Calculated properties

Task: estimate the PBEsol result for ThCr2Si2-type BaCu2S2 (uniaxial [100] strain of -2%).
Answer: strain energy 2.986 meV atom⁻¹ and σ (uniaxial, tension positive) -2.527 GPa

Task: estimate the SevenNet-l3i5+D3(BJ) (machine-learned potential) result for NaLiAl2O4 (C2/m) (under +1.2% shear between [001] and [010]).
Answer: strain energy 0.482 meV atom⁻¹ and σ_shear 1.461 GPa

Q: What does PET-OMat-S (machine-learned potential) give for YPtSb (F-43m) (-2% biaxial strain in the (001) plane)?
A: The strain energy is 10.72 meV atom⁻¹ and the average in-plane stress (σxx + σyy)/2 (tensile > 0) is -3.661 GPa.

Q: What does PBEsol give for hafnium silicate (Cmmm) (uniaxial [001] strain of +1.5%)?
A: The strain energy is 2.421 meV atom⁻¹ and the σ (uniaxial, tension positive) is 5.197 GPa.

Task: estimate the PBE result for SrPbTi2O6 (I4mm) (uniaxial [100] strain of -1.5%).
Answer: strain energy 0.282 meV atom⁻¹ and σ (uniaxial, tension positive) -1.104 GPa

Q: What does PET-OMat-S (machine-learned potential) give for t-zirconia (+1% strain along [110], no Poisson relaxation)?
A: The strain energy is 1.500 meV atom⁻¹ and the σ (uniaxial, tension positive) is 4.158 GPa.

Task: estimate the PBEsol result for Ca3SbN (Pm-3m) (uniaxial [110] strain of -1%).
Answer: strain energy 0.875 meV atom⁻¹ and σ (uniaxial, tension positive) -1.273 GPa

Q: What does MEAM (force field) give for rock-salt NbC (Fm-3m) (+2.4% biaxial strain in the (001) plane)?
A: The strain energy is 22.64 meV atom⁻¹ and the average in-plane stress (σxx + σyy)/2 (tensile > 0) is 12.11 GPa.

Task: estimate the PBEsol result for Ge3Si5 (Cm) ((100)-plane biaxial strain: +1.5%).
Answer: strain energy 5.287 meV atom⁻¹ and average in-plane stress (σxx + σyy)/2 (tensile > 0) 2.490 GPa

Q: What does PET-OMat-S (machine-learned potential) give for yttrium trihydride (Fm-3m) ((001)-plane biaxial strain: +1.2%)?
A: The strain energy is 0.451 meV atom⁻¹ and the average in-plane stress (σxx + σyy)/2 (tensile > 0) is 0.703 GPa.

Task: estimate the PBE result for CaGa4O7 (C2/c) ((001)-plane biaxial strain: +1%).
Answer: strain energy 1.498 meV atom⁻¹ and average in-plane stress (σxx + σyy)/2 (tensile > 0) 1.667 GPa

Q: What does PBE+D3(BJ) give for TaMoS2Se2 (P-6m2) ((0001)-plane biaxial strain: +3%)?
A: The strain energy is 23.66 meV atom⁻¹ and the average in-plane stress (σxx + σyy)/2 (tensile > 0) is 6.494 GPa.

Q: What does vdW-DF-cx give for zinc blende mercury selenide ((001)-plane biaxial strain: +4.5%)?
A: The strain energy is 9.848 meV atom⁻¹ and the average in-plane stress (σxx + σyy)/2 (tensile > 0) is 1.233 GPa.

Q: What does PET-OMat-S+D3(BJ) (machine-learned potential) give for GeSi5N8 (Pm) ((010)-plane biaxial strain: +1.2%)?
A: The strain energy is 5.078 meV atom⁻¹ and the average in-plane stress (σxx + σyy)/2 (tensile > 0) is 6.105 GPa.

Task: estimate the GFN1-xTB (tight binding) result for WZ indium arsenide (+3% biaxial strain parallel to (0001), zero out-of-plane strain).
Answer: strain energy 17.36 meV atom⁻¹ and average in-plane stress (σxx + σyy)/2 (tensile > 0) 3.086 GPa

Q: What does PET-MAD-S 1.6 (machine-learned potential) give for beta-silicon nitride ((10-10)-plane biaxial strain: +0.5%)?
A: The strain energy is 0.758 meV atom⁻¹ and the average in-plane stress (σxx + σyy)/2 (tensile > 0) is 2.311 GPa.

Q: What does PBE give for NbMoN2 (P-3m1) (-3% uniaxial strain along [0001]) (remark: doubtful)?
A: The strain energy is 21.11 meV atom⁻¹.

Q: What does MACE-MPA-0 (machine-learned potential) give for ThAu (Cmcm) (+1.5% biaxial strain parallel to (001), zero out-of-plane strain)?
A: The strain energy is 6.682 meV atom⁻¹ and the average in-plane stress (σxx + σyy)/2 (tensile > 0) is 2.635 GPa.

Task: estimate the PET-MAD-S 1.6 (machine-learned potential) result for Sr2ZrTiO6 (I4/m) (uniaxial [001] strain of +0.5%).
Answer: strain energy 0.245 meV atom⁻¹ and σ (uniaxial, tension positive) 1.264 GPa

Task: estimate the PBE result for rock salt scandium nitride ((111)-plane biaxial strain: +2%).
Answer: strain energy 12.61 meV atom⁻¹ and average in-plane stress (σxx + σyy)/2 (tensile > 0) 8.725 GPa

Task: estimate the MACE-MPA-0 (machine-learned potential) result for Sc2PbS4 (Pnma) (uniaxial [001] strain of +1%).
Answer: strain energy 0.575 meV atom⁻¹ and σ (uniaxial, tension positive) 0.818 GPa

Task: estimate the PET-OMat-S (machine-learned potential) result for TiMoN2 (P3m1) (+2.4% biaxial strain parallel to (0001), zero out-of-plane strain).
Answer: strain energy 20.48 meV atom⁻¹ and average in-plane stress (σxx + σyy)/2 (tensile > 0) 12.88 GPa

Task: estimate the bond-order (force field) result for Cd2SeTe (R3m) ((0001)-plane biaxial strain: -3.6%).
Answer: strain energy 18.34 meV atom⁻¹ and average in-plane stress (σxx + σyy)/2 (tensile > 0) -2.859 GPa

Task: estimate the PBE result for NaLiC2 (Imm2) ((010)-plane biaxial strain: +2%).
Answer: strain energy 0.976 meV atom⁻¹ and average in-plane stress (σxx + σyy)/2 (tensile > 0) 0.892 GPa